lithium interstitial in amorphous SiO2, net charge +1, Fermi energy at midgap, cell average over ground-state sites / HSE06 on r2SCAN geometries (remark: not checked against measurements; a learned potential made the glass) / solution energy referenced to the isolated Li atom: -3.56 eV